Simulation summary

When AlCuAg2(11-20) (P3m1) (5.7 Å film) is calculated with DFT (PBEsol), the WF is 4.22 eV.
When Ge2Si (Imma) is calculated with HSE06@PBE, the calculated smallest valence-to-conduction band gap at the same k-point is 0.977 eV.
When C substituting for N (C(N)) (next to 2 Ge) in LiNaGe2Si2N6 (Cm) (16.7% C) is calculated with HSE06@PBE, the calculated largest E_g near the Fermi energy is 2.229 eV, the calculated energy gap between occupied and unoccupied states is 1.792 eV, the net μ_spin per cell is 1 μ_B and the largest atomic spin magnetic moment is 0.234 μ_B.
When a 2D sheet of PtZrSe4 (P2/m) (3 layers) is calculated with DFT-LDA (remark: doubtful: the cells may differ in a second way, such as a distortion that only some of them made, so their differences needn't come from the stated change), the ionisation energy is 5.38 eV.
We ran vdW-DF on CdZn2Mg9O12 (C2/m) (remark: doubtful: it includes the strain energy of another functional's geometry) and found that its formation enthalpy is -2.67 eV/atom.
We ran DFT (PBE) on a neutral C vacancy (V(C)) in hafnium monocarbide (P63/mmc) (32-atom cell) and found that its density of electronic states g(E) within roughly 0.4 eV on either side of the Fermi level is 0.150 states/eV per atom.
We ran DFT (PBEsol) on In substituting for Cd in Y2CdS4 (I41/amd) (1 in 4) and found that its energy of substitution is 0.46 eV.
When La2BC3 (Amm2) is calculated with r2SCAN+SOC (remark: doubtful: it includes the strain energy of another functional's geometry), the formation enthalpy is -0.25 eV/atom.
We ran DFT (PBE) on t-hafnia(100) (8.8 Å film) (remark: doubtful: it includes the strain energy of another functional's geometry) and found that its surface energy σ is 1.37 J/m^2.
We ran r2SCAN meta-GGA on Sb substituting for Si (Sb(Si)) in hR3-calcium disilicide (under -1.2% of biaxial strain in the (0001) plane, 12.5% Sb) and found that its density of electronic states g(E) within roughly 0.4 eV on either side of the Fermi level is 0.302 states/eV per atom.
We ran DFT-LDA on Cd2SeTe(11-20) (R3m) (6.7 Å film) and found that its ionisation energy is 5.52 eV.
We ran rev-vdW-DF2 on a 2D sheet of orthorhombic palladium disulfide (1 layer) and found that its formation enthalpy is -0.26 eV/atom.